the reaction AlH3(N(CH3)3)(g) + MoO2Br2(g) → Mo(s) + 1/2 AlBr3(g) + 1/2 AlBr(g) + HCN(g) + 2 CO(g) + 11/2 H2(g) / ωB97M-V with measured sublimation enthalpies (remark: this method missed its lab check) / ΔH(298 K) of reaction 2.29 eV
reaction RuOF4(g) + 3 HCOOH(g) → Ru(s) + 3 CO2(g) + H2O(g) + 4 HF(g) / CCSD(T) with measured sublimation enthalpies / ΔH(298 K) of reaction -6.89 eV